C vacancy near the interface of a SiO2 layer on 4H-SiC(11-20), 6.9 Å into the 4H-SiC from interface 1, at a site bonded to 4 Si / HSE06 hybrid DFT (remark: one site in one model; a metastable level; this method missed its lab check) / vertical level above valence band of 4H-SiC (charge 0 to -1): 3.34 eV / relaxation energy after the vertical transition (charge 0 to -1): 0.53 eV / vertical level above valence band of 4H-SiC (charge -1 to 0): 2.14 eV / relaxation energy after the vertical transition (charge -1 to 0): 0.68 eV / mass-weighted displacement ΔQ between the charge states (0/-1): 3.0 amu^½ Å